Calculated properties

TiTaPtAl₃(010) surface (Amm2, #38), 11.6 Å thick film by r²SCAN => mean distance to the closest neighbouring atom 2.705 Å, distance between the top and bottom atomic planes of the slab 9.839 Å, minimum atomic pair distance r_min 2.621 Å